Simulation summary

## Zn2Sr2O2SeS (P3m1), F_O defect, on the 1c lattice site with fractional coordinates 2/3, 1/3, 0.94
hybrid DFT (HSE06) results
remark: further charges may be stable
E(1+/1-) - E_VBM: 3.04 eV
E_CBM - E(1+/1-): 0.06 eV

## arsenic(III) selenide (C2/m), Mg_As defect, lattice site 4i, frac. coords [0.3, 0, 0.86]
hybrid DFT (HSE06) results
remark: further charges may be stable
E(1+/1-) - E_VBM: 0.04 eV
E_CBM - E(1+/1-): 0.97 eV

## Ga4Ce3Cl (I4/mcm), (110) face, terminated by half a plane of Ce2Cl2 over Ce
DFT (r2SCAN) results
m_loc of the uppermost Ce sites: 1.18 Bohr magnetons

## BaAgScSe3 (P21/m), Ag on Ba's site
hybrid DFT (HSE06) results
E(0/1-) - E_VBM: 0.03 eV
E_CBM - E(0/1-): 1.39 eV

## c-trizirconium tetranitride (I-43d), P_N defect
hybrid DFT (HSE06) results
E(2+/0) - E_VBM: 0.61 eV
E_CBM - E(2+/0): 0.95 eV

## Ca2Ta2O7 (C2/m), interstitial O, in the growth that favours it most
r2SCAN with HSE06 band edges results
ΔHf (EF = E_VBM + Eg/2): 1.60 eV

## monoclinic ZrO2 (P21/c), Ge on Zr's site
PBE0 results
E(1+/0) - E_VBM: 0.96 eV
E(0/2-) - E_VBM: 4.09 eV

## B33 HfPt (Cmcm), (021) surface, ending in Pt over Hf
DFT (r2SCAN) results
surface energy γ: 2.14 J/m²

## BaFe4O7 (P63/m), (10-11) surface, ending in O over O and Fe
r2SCAN+U results
surface energy γ: 1.11 J/m²

## gallium(III) phosphide, O_P defect, growth conditions most conducive to defect formation
r2SCAN with HSE06 band edges results
ΔHf (EF = E_VBM + Eg/2): 2.27 eV

## ordered Cd0.25Zn0.75Se (Amm2), (001) face, terminated by half a plane of Zn over 2 Se, from the bulk band edges
r2SCAN+rVV10 results
EA: 4.05 eV

## La2SrS2F4 (I4/mmm), Zr_La defect
r2SCAN with HSE06 band edges results
remark: further charges may be stable
zero-phonon line (ZPL) for hole capture at q = 0: 2.15 eV
Franck–Condon shift for hole capture at charge 0: 0.53 eV
avg. phonon energy (h⁺ capture at q = 0): 34 meV
lower-bound Huang-Rhys factor for capture of a hole by the defect with charge 0: 15.5
classical barrier height Eb for nonradiative h⁺ capture at q = 0: 1.24 eV
peak photon energy emitted if hole capture by the 0 charge state is radiative: 1.62 eV

## LaTlGeSe4 (Pbca), electron self-trapping
r2SCAN+rVV10 results
remark: no self-trapped carrier was found
polaron self-trapping energy: 0.00 eV

## Hg2MgS3 (Imm2), N_S defect, Wyckoff position 2b at (0, 0.5, 0.27)
r2SCAN+rVV10 with HSE06 band edges results
remark: further charges may be stable
number of unpaired electrons in the +3 charge state: 2
number of unpaired electrons in the +2 charge state: 1
number of unpaired electrons in the -1 charge state: 0.00

## CdAg2SiTe4 (I-42m), (101) face, terminated by half a plane of Cd over Te
r2SCAN+rVV10 results
average surface formation energy: 0.41 J/m²
mean tensile surface stress τ (in-plane average): 0.0 N/m

## Ca2PtSnO6 (P21/c), interstitial H
r2SCAN with HSE06 band edges results
number of unpaired electrons in the +1 charge state: 0.00
number of unpaired electrons in the 0 charge state: 1
number of unpaired electrons in the -1 charge state: 0.00